According to DFT-r2SCAN, SrI2 (space group P42/mnm) has a relative energy of the fluorite form of 34 meV per atom.